The Nb_{Zr}–Si_{Zr} pair in m-ZrO₂ (charge -1, spin 1, about C1 symmetry, nucleus: O with 3 Zr at 2.13 to 2.25 Å and 1 Nb at 2.21 Å, 2.21 Å from the atom with the most spin) was studied in r2SCAN on HSE06 geometries, where its ¹⁷O NQCC equals -0.94 MHz and its net spin within the atom's Voronoi cell equals 0.055 electrons.
Te_{O} in ZnO (charge +1, spin 1/2, about C1 symmetry, nucleus: O with 4 Zn at 1.94 to 2.00 Å, 3.37 Å from the atom with the most spin) was studied in r2SCAN on HSE06 geometries, where its ¹⁷O NQCC equals -0.90 MHz and its net spin within the atom's Voronoi cell equals 0.066 electrons.
Within r2SCAN on HSE06 geometries, C on Al's site next to Zn on Al's site in alpha-Al2O3 (R-3c) (charge +3, spin 3/2, about C3 symmetry, nucleus: O with 4 Al at 1.83 to 2.04 Å, 2.72 Å from the atom with the most spin, mean of 3 alike) (remark: a state with opposed spins is lower; the ground state is unsure) is found to have a ¹⁷O NQCC of 1.45 MHz and a net spin within the atom's Voronoi cell of 0.038 electrons.
Within DD-PBE0 on HSE06 geometries, the Si_{Hf}–Ti_{Hf} pair in ferroelectric orthorhombic HfO₂ (charge -3, spin 3/2, about C1 symmetry, nucleus: O with 1 Si at 1.67 Å, 1 Hf at 2.11 Å and 1 Ti at 2.20 Å, 2.2 Å from the atom with the most spin) (remark: a state with opposed spins is lower; the ground state is unsure; the electron may be partly the host's own; the sign means little, as η is near 1) is found to have a ¹⁷O NQCC of -2.92 MHz.